amorphous InGaZnO4 with a low mass density of 4.75 g cm⁻³, In atom (bonded to 5 O; 3.85 Å from the defect) at interstitial H (charge -1; as H on metal; nearest metals Ga at 1.5 Å, In at 3.0 Å, Ga at 3.2 Å, Ga at 3.4 Å and Ga at 3.5 Å); r2SCAN (remark: such values missed their lab check, which had only other elements; a learned potential made the glass; usually not the lowest form at this charge); quadrupole coupling C_Q of ¹¹⁵In -244 MHz; field-gradient asymmetry η 0.75